An O atom (bonded to 1 In, 1 Ga and 1 Zn; 3.25 Å from the defect) at an O vacancy (charge 0; the missing O was bonded to 1 In and 2 Zn; nearest metals Zn at 1.9 Å, In at 1.9 Å, Zn at 2.3 Å, Ga at 2.8 Å and Ga at 3.0 Å) in non-crystalline InGaZnO4 was studied in r2SCAN meta-GGA (remark: such values missed their lab check; a learned potential made the glass), where its ¹⁷O quadrupolar coupling constant C_Q equals 5.22 MHz and its electric field gradient asymmetry parameter equals 0.52.